DFT results

r²SCAN ΔSCF on r²SCAN+rVV10 geometries gives a surface Hf atom (bonded to 6 O, and to Cl of the adsorbate; 1.5 Å below the adsorbate-free surface's top heavy atom) beside intact adsorbed SiH3Cl on hydroxylated monoclinic HfO2(-111), with 2.3 terminal OH and 2.3 bridging OH per nm² (coverage 0.76 per nm²) (remark: its lab check passed, but had no case like this; partly dissociated, with a bond stretched by over 18%; at best metastable, as a reacted form is lower; less sure for a transition metal in a compound) a binding energy offset of the hafnium 4f7/2 photoemission peak from the substrate's own peak of 0.21 eV, an initial-state component of the Hf 4f7/2 binding energy shift with respect to the substrate line of 0.12 eV and a final-state component of the Hf 4f7/2 CLS (referenced to the substrate line) of 0.09 eV.